formula & symmetry & case & method & result \\
\hline
TiIrAl5 & P4/mmm & neutral point defect Ti_Al (11-fold site), calculated in a cell of 28 atoms & r2SCAN meta-GGA & density of states within about 0.4 eV of the Fermi level 0.416 states/eV per atom \\
CoNiCu2 & P3m1 & Pd substituting for Co, 11.1% Pd & r2SCAN meta-GGA & density of states within about 0.4 eV of the Fermi level 0.698 states/eV per atom; spin polarisation near the Fermi level -59.13 %; net spin moment of the cell 20.81 μB; largest spin moment on one atom 1.981 μB \\
Y2Ru3Cu & R-3m & neutral point defect Cu_Ru, calculated in a cell of 24 atoms & r2SCAN-L & density of states within about 0.4 eV of the Fermi level 0.903 states/eV per atom \\
Ta2Nb2Cr3 & P3m1 & - & DFT (PBEsol) & density of states within about 0.4 eV of the Fermi level 0.930 states/eV per atom; energy of mixing from Ta4Cr3 and Nb4Cr3 in the P6/mmm structure 0.710 meV/atom \\
CrIr3 & Pm-3m & Pt substituting for Cr, 11.1% Pt & r2SCAN+rVV10 & density of states within about 0.4 eV of the Fermi level 0.753 states/eV per atom; spin polarisation near the Fermi level 25.03 %; net spin moment of the cell 11.36 μB; largest spin moment on one atom 2.463 μB \\
RbO8 & P4/mmm & neutral O interstitial, 36-atom cell & SOGGA & density of states within about 0.4 eV of the Fermi level 0.605 states/eV per atom \\
Pt12HfIn7 & P-6m2 & close pair & optB88-vdW & density of states within about 0.4 eV of the Fermi level 0.268 states/eV per atom \\
Ba2CaBiO6 & R-3 & point defect Cd_Ca, site fraction 1/4 & OFR2 & density of states within about 0.4 eV of the Fermi level 0.839 states/eV per atom \\
Ba6IrPt2 & R-3 & point defect La_Ba, site fraction 1/24 & vdW-DF-C09 & density of states within about 0.4 eV of the Fermi level 0.621 states/eV per atom \\
Ti6CuSe2 & P-62m & - & r2SCAN meta-GGA & density of states within about 0.4 eV of the Fermi level 0.667 states/eV per atom \\
ordered Sn0.4Ge0.2Si0.4 & C2/m & point defect Al_Ge, site fraction 1/6 & vdW-DF-cx & density of states within about 0.4 eV of the Fermi level 0.143 states/eV per atom \\
Sn3Ge3Si & Cm & - & DFT (PBEsol) & density of states within about 0.4 eV of the Fermi level 0.081 states/eV per atom; shear modulus (Hill average) 33.36 GPa; Young's modulus (Hill average) 83.48 GPa; Poisson's ratio (Hill average) 0.251; Vickers hardness (empirical estimate) 5.038 GPa \\
Hf3ZrN & Pm-3m & neutral Zr-on-Hf antisite, 35-atom cell & r2SCAN+SOC & density of states within about 0.4 eV of the Fermi level 0.790 states/eV per atom \\
HfPtGa & P-62c & point defect In_Ga, site fraction 1/12 & r2SCAN+SOC & density of states within about 0.4 eV of the Fermi level 0.279 states/eV per atom \\
In6P2As3Sb & P3m1 & neutral point defect Sb_In (site 3 of 6), calculated in a cell of 36 atoms & DFT (PBEsol) & density of states within about 0.4 eV of the Fermi level 0.465 states/eV per atom \\
Li2RhGa & F-43m & - & vdW-DF & density of states within about 0.4 eV of the Fermi level 0.314 states/eV per atom \\